## Zr2Y2O7 pyrochlore
r²SCAN results
gap slope with pressure: -12.3 meV/GPa
calculated gap slope with log volume: 2.18 eV
calculated least direct gap slope with log volume: 2.51 eV
hydrostatic bulk modulus: 177 GPa

## Ni2CaSrP2 [P-3m1, no. 164]
r²SCAN results
permittivity at 633 nm (ε1): -0.92
permittivity at 633 nm (ε2): 5.4

## CuV2O6 [C2/c]
r²SCAN results
distance to the next valence band of its spin: 0.03 eV

## Sn2Ir2Ba [I4/mmm, no. 139]
r²SCAN results
reflectance (450 nm): 47 %
reflectance (550 nm): 47 %
reflectance (633 nm): 42 %
reflectance (650 nm): 42 %

## UPuFeRu [F-43m]
r²SCAN results
plasma frequency: 3.18 eV
rms Fermi velocity: 2.67 ×10⁵ m/s
resistivity times mean free path: 14.1 ×10⁻¹⁶ Ω m²
spin polarisation of current: 2 %

## MgRaF4 [Cmc21, no. 36]
r²SCAN results
r2SCAN gap without the coupling: 7.63 eV

## HfBiBa2O6 [I4/m, no. 87]
r²SCAN results
daylight through a 10 nm film: 73 %
width of hyperbolic range: 0.02 eV
mean interband ε2 from 800 to 2500 nm: 0.00

## PdZrSb2 [P4/nmm, no. 129]
r²SCAN results
states at Fermi level with spin-orbit coupling: 0.27 per eV per atom

## RhAc2Cl [R-3m, no. 166]
r2SCAN+rVV10 results
field gradient Vzz (Ac): -1.04 ×10²¹ V/m²
field gradient's asymmetry (Ac): 0.00
field gradient Vzz (Rh): -5.22 ×10²¹ V/m²
field gradient's asymmetry (Rh): 0.00
field gradient Vzz (Cl): 0.00 ×10²¹ V/m²

## Sc9Mg3O2 [P-3m1]
r²SCAN results
volume: 19.9 Å³ per atom

## Rb2MgMnCl6 [R-3m]
r2SCAN+U+rVV10 results
formation energy: -2.08 eV per atom

## Ag4La2Ca3 [P-3m1, no. 164]
r²SCAN results
mean Bader basin volume (Ca): 16.6 Å³
mean Bader basin volume (La): 28.6 Å³
mean Bader basin volume (Ag): 35.9 Å³